First-principles data

| Crystal | System | Method | WBO for the Co–phenolic O bond of the ligand | Co–ligand Wiberg bond order (carboxyl O donor) | min. Co–O(aqua) Wiberg bond order (WBO) | Largest Wiberg index between cobalt and any aqua ligand |
|---|---|---|---|---|---|---|
| [Co(C7H4O3)(H2O)4] in aqueous solution | octahedral, quartet, ligand bound by 1 carboxyl O and 1 phenolic O; ligand, in any protonation state: salicylate | ωB97M-V/SMD//B3LYP-D4 with no outer waters | 0.27 | 0.20 | 0.13 | 0.14 |